[band alignment in G0W0 (on r²SCAN's bands)] InAsSe3 (Cmc21), (010) facet: ionisation energy by G0W0 = 6.22 eV, electron affinity by G0W0 at the most stable face = 5.09 eV
[band alignment in G0W0 (on r²SCAN's bands)] rock-salt lead polonide, (100) facet: ionisation energy by G0W0 = 5.25 eV, electron affinity by G0W0 = 4.52 eV, barrier for holes from silicon by G0W0 at the most stable face = -0.69 eV, limiting barrier from silicon by G0W0 = -0.69 eV, barrier for electrons from silicon by G0W0 at the most stable face = 0.10 eV
[band alignment in G0W0 (on r²SCAN's bands)] Sr2CaTi3O9 (P4/mmm), (110) surface (remark: about 1.5 eV less on a face of like energy; the crystal distorts in a learned potential): ionisation energy by G0W0 = 7.38 eV, electron affinity by G0W0 at the most stable face = 3.65 eV
[band alignment in G0W0 (on r²SCAN's bands)] Rb2SnAs2Se6 (P-3), (10-10) facet (remark: a learned potential puts a cut that couldn't be used 0.13 J/m² lower): ionisation energy by G0W0 = 7.01 eV, electron affinity by G0W0 = 5.61 eV
[band alignment in G0W0 (on r²SCAN's bands)] ZnAlPSe (Pmn21), (010) facet: ionisation energy by G0W0 = 6.58 eV, electron affinity by G0W0 at the most stable face = 3.34 eV